DFT results

r²SCAN gives Ta4Mn5CoAl2 (Amm2) a self-consistent anisotropy field in r2SCAN of 21.0 T, a self-consistent magnetic hardness κ in r2SCAN of 7.04, a self-consistent bound on the energy product in r2SCAN of 9 kJ/m³ and a magnetisation μ0M in r2SCAN of 0.21 T.
r²SCAN predicts that Al2OsFe5 (Immm) has a self-consistent anisotropy field in r2SCAN of 2.0 T, a self-consistent magnetic hardness κ in r2SCAN of 0.82, a self-consistent bound on the energy product in r2SCAN of 448 kJ/m³ and a magnetisation μ0M in r2SCAN of 1.50 T.
r²SCAN gives PuNi3-type ThFe3 (R-3m) a self-consistent anisotropy field in r2SCAN of 3.4 T, a self-consistent magnetic hardness κ in r2SCAN of 1.21, a self-consistent bound on the energy product in r2SCAN of 269 kJ/m³ and a magnetisation μ0M in r2SCAN of 1.16 T.
r²SCAN gives Fe9C2 (P321) a self-consistent anisotropy field in r2SCAN of 3.3 T, a self-consistent magnetic hardness κ in r2SCAN of 0.86, a self-consistent bound on the energy product in r2SCAN of 989 kJ/m³ and a magnetisation μ0M in r2SCAN of 2.23 T.
r²SCAN predicts that Cr3FeTe6 (P-31c) has a self-consistent anisotropy field in r2SCAN of 17.5 T, a self-consistent magnetic hardness κ in r2SCAN of 3.91, a self-consistent bound on the energy product in r2SCAN of 65 kJ/m³ and a magnetisation μ0M in r2SCAN of 0.57 T.
r²SCAN gives Fe3Lu (R-3m) a self-consistent anisotropy field in r2SCAN of -3.2 T, a self-consistent magnetic hardness κ in r2SCAN of 0.00, a self-consistent bound on the energy product in r2SCAN of 0 kJ/m³ and a magnetisation μ0M in r2SCAN of 1.27 T.
r²SCAN gives Ir4Mn3Ti (Cmmm) a self-consistent anisotropy field in r2SCAN of 8.9 T, a self-consistent magnetic hardness κ in r2SCAN of 3.62, a self-consistent bound on the energy product in r2SCAN of 23 kJ/m³ and a magnetisation μ0M in r2SCAN of 0.34 T.
r²SCAN gives RhFe3O6 (R3) a self-consistent anisotropy field in r2SCAN of 3.0 T, a self-consistent magnetic hardness κ in r2SCAN of 1.63, a self-consistent bound on the energy product in r2SCAN of 64 kJ/m³ and a magnetisation μ0M in r2SCAN of 0.57 T.